formula & space group & method & mean atomic volume [Å³/atom] \\
\hline
CsAt2F & P4/mmm & r²SCAN+rVV10 & 39.4 \\
YPt$_9$Sb$_2$ & No. 123 & DFT-r2SCAN & 16.8 \\
Ba$_3$PdSn$_2$O$_9$ & No. 164 & DFT-r2SCAN & 13.8 \\
CmIn & No. 123 & DFT-r2SCAN & 27.3 \\
YMg$_5$Sn$_6$ & No. 12 & DFT-r2SCAN & 24.7 \\
Ni$_3$CuC & No. 221 & DFT-r2SCAN & 10.2 \\
CuGaICl$_3$ & No. 1 & r²SCAN+rVV10 & 27.2 \\
Y$_3$Ir$_9$Sn$_3$Si$_2$ & No. 189 & DFT-r2SCAN & 17.1 \\
LaPd$_4$GaAl$_2$ & No. 166 & DFT-r2SCAN & 17.8 \\
ZnCoF$_6$ & No. 148 & r²SCAN+U & 11.2 \\
LaCu$_2$Ga & No. 194 & DFT-r2SCAN & 19.5 \\
Li$_2$Tl$_2$IrO$_6$ & No. 12 & DFT-r2SCAN & 13.0 \\